Calculated properties

Q: What does r2SCAN+D3(BJ) give for C12H14N4O2 (P21/c) (at 3 GPa)?
A: The electron effective mass is 2.06 m_0.

Q: What does r2SCAN give for intermetallic MnIn12 (Im-3)?
A: The cell length a is 8.673 angstrom, the ρ is 7.294 g cm⁻³, the ⟨dNN⟩ is 3.124 angstrom, the shortest center-to-vertex distance in the In coordination polyhedron is 3.124 angstrom and the distance from In to its farthest first-shell neighbor is 3.307 angstrom.

Task: estimate the MACE-MPA-0 (machine-learned potential) result for In6BAs7 (R3m) (remark: without LO-TO splitting).
Answer: top zone-centre optical mode 475 cm^-1

Q: What does v2-sregTM give for ordered VSnS3.5Se0.5 (P3m1) (1 GPa)?
A: The spin polarization P close to the Fermi level is 84.57 % and the maximum atom-resolved spin moment is 1.231 Bohr magnetons.